First-principles data

Within SG4, Ti-site Nb in Ti<sub>2</sub>Ta<sub>3</sub>C<sub>5</sub> in #166 (25% Nb) is found to have a density of states within about 0.4 eV of the Fermi energy of 0.304 states/eV per atom.
PbSn2HgTe4 in Pmmm was studied in OFR2, where its density of states within about 0.4 eV of the Fermi energy equals 0.291 states/eV per atom.
La2Rh3ZnP4 in P-4m2 was studied in r²SCAN+SOC, where its density of states within about 0.4 eV of the Fermi energy equals 0.359 states/eV per atom.
quadruple perovskite V<sub>4</sub>Mn<sub>3</sub>CaO<sub>12</sub> was studied in SOGGA, where its density of states within about 0.4 eV of the Fermi energy equals 0.474 states/eV per atom, its degree of spin polarisation around E<sub>F</sub> equals 56.09 % and its largest on-site spin moment equals 3.924 μ_B.
Within HSE06 hybrid DFT, Ga<sub>3</sub>PtBa in #15 is found to have a density of states within about 0.4 eV of the Fermi energy of 0.342 states/eV per atom.
Zr-site Hf in MnZrP in #62 (25% Hf) was studied in DFT (PBEsol), where its density of states within about 0.4 eV of the Fermi energy equals 0.542 states/eV per atom, its degree of spin polarisation around E<sub>F</sub> equals -22.65 %, its total spin magnetic moment of the cell equals 7.399 μ_B and its largest on-site spin moment equals 1.881 μ_B.
Within r2SCAN meta-GGA, neutral interstitial O in NiCrGe in #63 (24-atom cell) is found to have a density of states within about 0.4 eV of the Fermi energy of 0.462 states/eV per atom, a total spin magnetic moment of the cell of 0.022 μ_B and a largest on-site spin moment of 3.124 μ_B.
Within r²SCAN+D3(BJ), As-site Ge in AsP in #11 (1 in 16) is found to have a density of states within about 0.4 eV of the Fermi energy of 0.107 states/eV per atom.
Within OFR2, ZnNi<sub>2</sub>Sc in #123 is found to have a density of states within about 0.4 eV of the Fermi energy of 0.442 states/eV per atom.
ZnPd<sub>7</sub>As<sub>2</sub>Te<sub>2</sub> in #12 was studied in SG4, where its density of states within about 0.4 eV of the Fermi energy equals 0.452 states/eV per atom.
Within HSEsol, Sn<sub>3</sub>NiIr<sub>7</sub>Ge in #8 is found to have a density of states within about 0.4 eV of the Fermi energy of 0.395 states/eV per atom.
Neutral interstitial Sn in Sn<sub>2</sub>Zn in #225 (24-atom cell) was studied in DFT (PBEsol) (remark: doubtful), where its density of states within about 0.4 eV of the Fermi energy equals 0.472 states/eV per atom.
Hf2Cr3Si in P63/mmc was studied in r²SCAN+SOC, where its density of states within about 0.4 eV of the Fermi energy equals 0.865 states/eV per atom.
Within DFT-LDA, neutral Pt on the Si site (site 4 of 8) in NiPtTi<sub>6</sub>Si<sub>8</sub> in #6 (32-atom cell) is found to have a density of states within about 0.4 eV of the Fermi energy of 0.648 states/eV per atom.
A neutral vacant Ca site in Pt<sub>3</sub>TiCa<sub>2</sub>Si<sub>4</sub> in #115 (30-atom cell) was studied in DFT (PBEsol), where its density of states within about 0.4 eV of the Fermi energy equals 0.535 states/eV per atom.
Within GAM, a neutral vacant Ga site in GaNi<sub>6</sub>Fe in #123 (32-atom cell) is found to have a density of states within about 0.4 eV of the Fermi energy of 0.918 states/eV per atom, a degree of spin polarisation around E<sub>F</sub> of -59.24 %, a total spin magnetic moment of the cell of 24.62 μ_B and a largest on-site spin moment of 3.089 μ_B.